Calculated properties

Calculations on a MoSi₂/AlSb(001) stack with r2SCAN yield an energy per unit interface area of 1.96 J m⁻².
Calculations on a Hf₅Si₃/Si(001) stack with r2SCAN yield an energy per unit interface area of 0.959 J m⁻².